First-principles data

| crystal | symmetry | case | functional | remark | lattice relaxation energy in charge state +1, starting from the relaxed structure of charge state +2 [eV] | Huang–Rhys factor S for relaxation in charge state +1 from the geometry of charge state +2 |
|---|---|---|---|---|---|---|
| InGaZnO4 (IGZO) | P2/m | Si-vacancy pair (Si_Ga–V_O), with its cations ordered, on the O site with 1 Ga + 3 In neighbours at a mean 2.15 Å, net spin 1 μB at charge +2 and 0 μB at charge +1, in a metastable form at charge +1 | r2SCAN meta-GGA | one charge is never the lowest (negative U); the pair isn't bound at some charges; from an extrapolated curve; such values missed their lab check | 0.50 | 18 |